Calculated properties

crystal  symmetry  system  theory  remark  apparent Hall density at T = 295 K based on the magnitude of the average R_H [×10²² cm⁻³]  Hall mobility μ_H at 295 K per nanometer of mean free path [cm²/Vs]
ScPtIn  P-62m  r2SCAN structure  LAK + Boltzmann transport with a constant mean free path  the same calculation in r2SCAN missed its lab check; so anisotropic that a polycrystal's value can lie far from the mean  1.47  2.84
BaIrIn2  Cmcm  r2SCAN structure, axes a < c < b  HSE06 + Boltzmann transport with a constant mean free path  the same calculation in r2SCAN missed its lab check; so anisotropic that a polycrystal's value can lie far from the mean  5.16  0.585
fluorite-type NbH2  -  at the r2SCAN equilibrium geometry  r2SCAN + Boltzmann transport with a constant mean free path  this method missed its lab check  4.59  1.67
Ba2BiSb2  Immm  r2SCAN structure, axes a < b < c  r2SCAN with spin–orbit coupling + Boltzmann transport with a constant mean free path  the same calculation in r2SCAN missed its lab check; without dispersion, so weakly bound layers or chains may lie too far apart; so anisotropic that a polycrystal's value can lie far from the mean  0.940  2.14
Na2CdPb  F-43m  at the r2SCAN equilibrium geometry  r2SCAN with spin–orbit coupling + Boltzmann transport with a constant mean free path  the same calculation in r2SCAN missed its lab check  0.125  7.03
Y6Pt13Al4  Im-3m  r2SCAN structure  r2SCAN + Boltzmann transport with a constant mean free path  this method missed its lab check  1.30  1.64
Y2Au2Sn  P4_2/mnm  at the r2SCAN equilibrium geometry  LAK + Boltzmann transport with a constant mean free path  the same calculation in r2SCAN missed its lab check; so anisotropic that a polycrystal's value can lie far from the mean  2.36  0.979